aqueous reaction Hf(OH)₃-NHHf(OH)₃ + F⁻ (Hf–N cleavage, cluster model of an oxidized Hf nitride surface), 3 additional explicit water molecules, 1 M etchant, pathway in which the metal first binds the incoming group | PBE0-D3(BJ)/SMD//B3LYP-D4 (remark: this method missed its lab check; the change with temperature is unreliable; the metal has fewer neighbors than in many solids, so may react far more easily than its film; the metal may hold too few waters; ωB97M-V's barriers on metals are below measured ones; forms with a further bridge, which can be much lower, were left out) | per-bond log10 TST rate (rate in s⁻¹) for 1 M etchant at T = 80 °C: 1.7
amorphous sp²-bonded BN, reaction B-N + H2 → B-H + H-N of one molecule with one B-N bond, at one 1.48 Å bond picked for a low transition state, with the attacked B bonded to 3 N, and the leaving N to 3 B at angles of 102° and 143° to the bond | r2SCAN on r2SCAN+rVV10 geometries (remark: not checked against measurements; the glass is a bond-switching model) | encounter complex energy relative to the infinitely separated molecule and glass: -0.07 eV